{"compound": "C₁₁H₁₈N₄O₅SZn", "space_group": "P1̄, triclinic", "method": "r²SCAN+rVV10", "per-atom electron population of the occupied N(2p) states": 3.3, "centre of gravity of the occupied N 2p states with respect to the top of the valence band [eV]": -4.96, "per-atom electron population of the occupied H(1s) states": 0.6, "centre of gravity of the occupied H 1s states with respect to the top of the valence band [eV]": -4.99, "per-atom electron population of the occupied Zn(3d) states": 9.9, "centre of gravity of the occupied Zn 3d states with respect to the top of the valence band [eV]": -4.98}